DFT (PBEsol) predicts that tetragonal ordered AlP0.8As0.2 [I-4, No. 82] has an elastic constant C13 of 63.87 GPa, an elastic constant C33 of 123.8 GPa, an elastic constant C44 of 57.79 GPa, a VRH Poisson's ratio of 0.275, an empirical Vickers hardness estimate of 6.705 GPa and a polycrystalline longitudinal sound velocity of 7.347 km/s.

DFT (PBEsol) gives tetragonal CdPtSc [I4mm, No. 107] an elastic constant C13 of 85.56 GPa, an elastic constant C33 of 163.5 GPa, an elastic constant C44 of 61.43 GPa, a Drude plasma energy ħω_p averaged over directions of 3.875 eV, an in-plane Drude plasma frequency of 4.405 eV and a bare c-axis plasma frequency ωp,c of 2.498 eV.

DFT (PBEsol) predicts that tetragonal Zn4SSe2Te [I-42m, No. 121] has an elastic constant C13 of 51.95 GPa, an elastic constant C33 of 87.37 GPa, an elastic constant C44 of 39.86 GPa, a VRH Poisson's ratio of 0.304, a polycrystalline longitudinal sound velocity of 4.398 km/s and a transverse elastic wave velocity in the polycrystal of 2.335 km/s.

DFT (PBEsol) gives trigonal AlIn2Sc3N6 [P-3m1, No. 164] an elastic constant C13 of 102.8 GPa, an elastic constant C33 of 399.2 GPa, an elastic constant C44 of 98.85 GPa, a VRH Poisson's ratio of 0.261, a polycrystalline longitudinal sound velocity of 7.851 km/s and a transverse elastic wave velocity in the polycrystal of 4.463 km/s.

DFT (PBEsol) gives rhombohedral In2HgSe2 [R-3m, No. 166] (remark: doubtful: it relaxed to a cell whose proportions differ from the given one's by over 8%) an elastic constant C13 of 9.83 GPa, an elastic constant C33 of 17.46 GPa, an elastic constant C44 of 5.64 GPa, a VRH Poisson's ratio of 0.283, a polycrystalline longitudinal sound velocity of 2.179 km/s and a transverse elastic wave velocity in the polycrystal of 1.199 km/s.

DFT (PBEsol) predicts that tetragonal PdPtAuTa [I-4m2, No. 119] has an elastic constant C13 of 209.5 GPa, an elastic constant C33 of 337.7 GPa, an elastic constant C44 of 118.6 GPa, a Drude plasma energy ħω_p averaged over directions of 3.753 eV, an in-plane Drude plasma frequency of 4.199 eV and a bare c-axis plasma frequency ωp,c of 2.643 eV.

DFT (PBEsol) predicts that tetragonal AlGaZnTa [I-4m2, No. 119] has an elastic constant C13 of 74.30 GPa, an elastic constant C33 of 237.8 GPa, an elastic constant C44 of 95.12 GPa, a Drude plasma energy ħω_p averaged over directions of 4.496 eV, an in-plane Drude plasma frequency of 4.462 eV and a bare c-axis plasma frequency ωp,c of 4.564 eV.

HSE06 hybrid DFT gives rhombohedral GaPdSrBa [R3m, No. 160] an elastic constant C13 of 8.87 GPa, an elastic constant C33 of 19.82 GPa, an elastic constant C44 of 2.84 GPa, a VRH Poisson's ratio of 0.401, a polycrystalline longitudinal sound velocity of 2.292 km/s and a transverse elastic wave velocity in the polycrystal of 0.930 km/s.